DFT results

[LDA] α-stannous oxide, sheet, number of layers: 1: E_vac − E_CBM = 2.7 eV; vs observed: SnO (P4/nmm): electron affinity = 3.8 eV (printed film about 4 nm thick, UPS)
[r²SCAN] (001)-oriented tetragonal B1 La1 N1 Ni1 surface (space group P4/nmm, tetragonal), film thickness 7.4 Å: E_vac − EF = 1.9 eV
[GGA-PBEsol] CoAl6 (space group I4/mmm), (100) surface, 7.0 Å film: average nearest-neighbor distance ⟨dNN⟩ = 2.596 Å, slab thickness d between the centres of the outermost atoms = 5.445 Å, shortest interatomic contact = 2.344 Å
[r²SCAN] RbYS2 (space group R-3m), neutral Rb vacancy, 28-atom cell, from the pure elements (remark: doubtful: it includes the strain energy of another functional's geometry): formation energy = 3.6 eV